First-principles data

ωB97M-V/C-PCM//B3LYP-D4 run on the aqueous cleavage of the Si-N bond of Si(OH)3-NH2 (a cluster model of silicon nitride) by OH⁻, no further explicit waters, etchant at 1 mol/L, associative path (remark: this method missed its lab check; in ωB97M-V/SMD it lies below a neighboring minimum, so is no barrier from that side; with so few waters the separated reactants lie too high, so the etchant seems too reactive) finished: G_rel(TS2) at 25 °C (Si–N bond rupture, isolated reactants = 0) = -29.8 kJ mol⁻¹
r2SCAN-D4/SMD//B3LYP-D4 run on aqueous-phase Si–N bond scission by HF + H₃O⁺ in the SiCN model cluster Si(CH₃)₂(NH₂)-NHSiH₃, 3 extra explicit H2O, [preassociated etchant] = 1 M, associative mechanism (remark: this method missed its lab check; in ωB97M-V/SMD it lies below a neighboring minimum, so is no barrier from that side) finished: Gibbs free energy of the second transition state (H transfer) relative to the separated reactants at 25 °C = -49.0 kJ mol⁻¹
r2SCAN-D4/SMD//B3LYP-D4 run on aqueous-phase Si–O bond scission by H2O, assisted by H₃PO₄, in the SiF₃–OB(OH)₂ cluster model of borosilicate glass, 3 added explicit waters, c(etchant) = 1 mol/L, along the associative path (remark: this method missed its lab check; in ωB97M-V/SMD it lies below a neighboring minimum, so is no barrier from that side) finished: Gibbs free energy of the second transition state (H transfer) relative to the separated reactants at 25 °C = 8.0 kJ mol⁻¹, ΔG‡ for H transfer via TS3 measured from the separated reactants at 25 °C = 24.2 kJ mol⁻¹
LC-ωPBE-D3(BJ)/SMD//B3LYP-D4 run on Ge-Si bond oxidation in an aqueous medium with HO₂⁻ as the oxidant (SiGe represented by a GeH(SiH₃)F-SiH₃ cluster), explicit solvation by 3 extra waters, 1 molar etchant, oxidation in more than one elementary step (remark: this method missed its lab check; the vibrations don't confirm a saddle) finished: Gibbs energy of the second transition state relative to the separated reactants (Si-O forms and Ge-O breaks, 25 °C) = 23.9 kJ/mol
PBE0-D3(BJ)/SMD//B3LYP-D4 run on the aqueous cleavage of the B-O bond of B(OH)F-OSi(OH)3 (a cluster model of borosilicate glass) by water (helped by H3PO4), 3 further explicit waters, etchant at 1 mol/L, associative path (remark: this method missed its lab check; in ωB97M-V/SMD it lies below a neighboring minimum, so is no barrier from that side) finished: Gibbs free energy of the second transition state (H transfer) relative to the separated reactants at 25 °C = 1.4 kJ mol⁻¹
ωB97M-V/C-PCM//B3LYP-D4 run on B-O bond-breaking reaction in wet etching of borosilicate glass (modeled as a BF₂-OSi(OH)₃ cluster) by aqueous HF, 3 added explicit waters, c(etchant) = 1 mol/L, along the associative path (remark: this method missed its lab check; no saddle was found, so a constrained structure stands in for it) finished: G_rel of transition state 2 (H transfer and B–O bond rupture, 25 °C, zero at the isolated reactants) = 43.2 kJ mol⁻¹
PBE0-D3(BJ)/SMD//B3LYP-D4 run on aqueous cleavage of the B-O bond of B(OH)2-OSi(OH)3 (a cluster model of borosilicate glass) by water (helped by NH4⁺), 3 added explicit waters, c(etchant) = 1 mol/L, along the associative path (remark: this method missed its lab check; in ωB97M-V/SMD it lies below a neighboring minimum, so is no barrier from that side) finished: Gibbs free energy of the second transition state (H transfer) relative to the separated reactants at 25 °C = 39.9 kJ mol⁻¹
LC-ωPBE-D3(BJ)/SMD//B3LYP-D4 run on the aqueous cleavage of the Si-O bond of Si(OH)F2-OSiH3 (a cluster model of SiO2) by H3PO4, 3 further explicit waters, etchant at 1 mol/L, associative path (remark: this method missed its lab check; in ωB97M-V/SMD it lies below a neighboring minimum, so is no barrier from that side) finished: Gibbs free energy of the second transition state (H transfer) relative to the separated reactants at 25 °C = 43.4 kJ mol⁻¹
ωB97M-V/SMD//B3LYP-D4 run on the aqueous cleavage of the Si-O bond of Si(NH2)(OH)2-OSiH3 (a cluster model of silicon oxynitride) by acid hydrolysis with H3O⁺, 3 further explicit waters, etchant at 1 mol/L, associative path (remark: this method missed its lab check; in ωB97M-V/SMD it lies below a neighboring minimum, so is no barrier from that side) finished: Gibbs free energy of the second transition state (H transfer) relative to the separated reactants at 25 °C = 1.9 kJ mol⁻¹
r2SCAN-D4/SMD//B3LYP-D4 run on aqueous cleavage of the Si-O bond of Si(OH)2-O in the ring Si(OH)2O(Si(OH)2O)3 (a cluster model of SiO2) by water, associative route in pure H₂O, 3 explicit waters in addition to the reactants (remark: this method missed its lab check; in ωB97M-V/SMD it lies below a neighboring minimum, so is no barrier from that side) finished: Gibbs free energy of the second transition state (H transfer) relative to the separated reactants at 25 °C = 55.3 kJ mol⁻¹, ΔG(isolated reactants → Si–O cleavage TS4) at 25 °C = 55.3 kJ mol⁻¹
r2SCAN-D4/SMD//B3LYP-D4 run on aqueous cleavage of the Si-N bond of Si(NH2)2F-NHSiH3 (a cluster model of silicon nitride) by H2O2 (keeping its O-O bond), 3 added explicit waters, c(etchant) = 1 mol/L, along the associative path (remark: this method missed its lab check; in ωB97M-V/SMD it lies below a neighboring minimum, so is no barrier from that side; a structure keeps a stray imaginary mode) finished: Gibbs free energy of the second transition state (H transfer) relative to the separated reactants at 25 °C = 26.1 kJ mol⁻¹
LC-ωPBE-D3(BJ)/SMD//B3LYP-D4 run on rupture of the Ge–O linkage of Ge(OH)₃-OH by HF acting together with H₃O⁺ in water, 3 extra explicit H2O, [preassociated etchant] = 1 M, associative mechanism (remark: this method missed its lab check; in ωB97M-V/SMD it lies below a neighboring minimum, so is no barrier from that side) finished: Gibbs free energy of the second transition state (H transfer) relative to the separated reactants at 25 °C = 16.7 kJ mol⁻¹